tetragonal Bi3O4At (P4/mmm) by MGGAC => electron effective mass 0.21 m_e
LiNaBi2Se4 (P2/m) by r²SCAN => ρ 6.188 g/cc, mean nearest-neighbour (NN) spacing 2.935 Å, cell parameter a 7.213 Å, b lattice parameter 4.163 Å, c-axis length 7.235 Å, β (conventional cell) 109.4 °
triclinic CoS2O7 (P-1) by r²SCAN (remark: doubtful: it includes the strain energy of another functional's geometry) => formation energy per atom -1.39 eV atom⁻¹
monoclinic MnO4 (P2/m), opposite spins on successive (100) layers by HSE06+D3(BJ) => magnetization M 0.00 μB/atom